First-principles data

According to r2SCAN+rVV10 and r2SCAN, Tl2CdSnTe4 (I-42m) has a strongest Raman line of 130 cm-1, a strongest Raman line percent of area of 62, a strongest Raman line efficiency of 45000 ×10⁻⁹ per cm per sr, a total Raman efficiency of 73000 ×10⁻⁹ per cm per sr and a mean electronic permittivity of 11.68. At the r2SCAN+rVV10 level, HgCd3Te4 (P-43m) (at 300 K) shows a lattice thermal conductivity of 1.2 W/(m K), an isotopically pure lattice thermal conductivity of 1.2 W/(m K), a lattice thermal conductivity in 100 nm grains of 0.90 W/(m K), a lattice thermal diffusivity of 1.0 mm²/s, an isochoric heat capacity of 1.17 MJ/(m³ K) and a heat capacity weighted anharmonic linewidth percent of frequency of 4.1. At the r²SCAN level, Ba6SnNb4O18 (R-3m, no. 166) shows a formation energy of -3.09 eV/atom. According to r2SCAN with spin–orbit coupling, negative charge carriers (e⁻) in chalcopyrite silver gallium ditelluride (remark: The undoped crystal's own electrons and holes change the coefficient by 10 μV/K or more up to 10¹⁸ per cm³ at 900 K, and the second set's often at heavier doping and lower temperature too. Those values hang on the gap, and on giving electrons and holes the same relaxation time. r2SCAN usually makes a gap too narrow. HSE06 gives these bands a gap of 1.05 eV) has a highest power factor over relaxation time (300 K) of 1.1 ×10¹⁰ W/(m K² s), a highest power factor over relaxation time (600 K) of 9.3 ×10¹⁰ W/(m K² s) and a highest power factor over relaxation time (900 K) of 26 ×10¹⁰ W/(m K² s).